At the B1WC level, CdZnO2 in I-42d shows a theoretical minimum direct band gap of 1.222 eV.